{"formula": "CdInCl3", "sg": "R3m", "xc": "r2SCAN+rVV10", "heat of formation [eV/atom]": -1.22}
{"formula": "PbLuCuSe3", "sg": "Cmcm", "xc": "HSE06", "heat of formation [eV/atom]": -1.13}
{"formula": "La4NTe4", "sg": "P-43m", "xc": "r2SCAN+rVV10", "heat of formation [eV/atom]": -1.85}
{"formula": "fluorite-type SrCl2", "sg": "Fm-3m", "xc": "r2SCAN+rVV10", "heat of formation [eV/atom]": -2.92, "experiment": "formation enthalpy -828.4 kJ/mol (298 K)"}
{"formula": "PdOsSb2Se2", "sg": "P21", "xc": "PBEsol", "heat of formation [eV/atom]": -0.30}
{"formula": "LiAgMgI4", "sg": "I-4", "xc": "r2SCAN+rVV10", "heat of formation [eV/atom]": -0.95}
{"formula": "ZnSiTe3", "sg": "C2221", "xc": "r2SCAN+rVV10", "heat of formation [eV/atom]": -0.24}
{"formula": "NaSr3F6", "sg": "R-3m", "xc": "rev-vdW-DF2", "heat of formation [eV/atom]": -3.62}
{"formula": "HfWB4", "sg": "Immm", "xc": "PBEsol", "heat of formation [eV/atom]": -0.63}
{"formula": "CaFeO2", "sg": "P-421m", "xc": "HSE06", "heat of formation [eV/atom]": -2.27}
{"formula": "GaSiP", "sg": "P3m1", "xc": "r²SCAN", "heat of formation [eV/atom]": -0.32}
{"formula": "MgCuP", "sg": "Pnma", "xc": "r2SCAN+rVV10", "heat of formation [eV/atom]": -0.51}
{"formula": "NdSBr", "sg": "P21/c", "xc": "r2SCAN+D4", "heat of formation [eV/atom]": -2.33}
{"formula": "Ti2CuH3", "sg": "P4/nmm", "xc": "r²SCAN", "heat of formation [eV/atom]": -0.42}
{"formula": "LuTiO3Br", "sg": "C2/m", "xc": "optB86b-vdW", "heat of formation [eV/atom]": -3.11}
{"formula": "YOs2Si2", "sg": "I4/mmm", "xc": "r2SCAN+rVV10", "heat of formation [eV/atom]": -0.77}